Computed values

formula; case; theory; remark; result
α-cristobalite SiO2(101) surface with 4.9 single silanols/nm²; etch step (*NH)SiF2(CH3) + HF(g) + H2O(g) → *NH2 + H2O(g) + SiF3(CH3)(g) (HF breaking the last Si-N back bond, with H2O as the proton's relay), 1.63 nm² cell; r2SCAN+rVV10; -; "zero-point correction to the activation barrier (from the adsorbed state) 0.00 eV; zero-point correction to the transition-state energy (relative to the separated reactants) 0.19 eV; zero-point correction to the co-adsorption energy of both molecules before reaction 0.19 eV; zero-point correction to the reaction energy (from the separated reactants to the separated products) 0.07 eV"
Si(100)-(2×1) surface with one NH2 and one H per dimer (all NH2 on the same side of the dimer row); etch step (*Si)2(*SiH)Si(NH2) + HCl(g) → (*Si)2(*SiH)SiCl + NH3(g) (HCl replacing NH2), 1.18 nm² cell; r2SCAN+rVV10; "a proton is already shared or passed in the adsorbed state; the saddle covers only a later part of the step"; zero-point correction to the activation barrier (from the adsorbed state) -0.03 eV
β-Si3N4(0001) slab capped with 6.0 NH2/nm² and 6.0 NH/nm²; etch step (*N)2(*NH)Si(CF3) + HCl(g) → (*N)2(*NH)SiCl + CHF3(g) (HCl replacing CF3), 1.50 nm² cell; r2SCAN+rVV10; a proton is already shared or passed in the adsorbed state; "zero-point correction to the activation barrier (from the adsorbed state) -0.19 eV; zero-point correction to the adsorption energy before reaction 0.16 eV"
otherwise clean Ge(001)-2×1; "reaction Si2H5* → SiH2* + SiH3* (decomposition of an adsorbed fragment; the group's SiH3 moves to a surface Ge atom that is three or more bonds from its site, and its Si atom bonds to a surface Ge atom that is two bonds from its site) at the two atoms of one dimer (Ge-Si2H5 and Ge-H), 2.56 nm² cell"; r2SCAN+rVV10; "other bonds change too; the reference surface relaxed to a lower form"; zero-point correction to the activation barrier -0.07 eV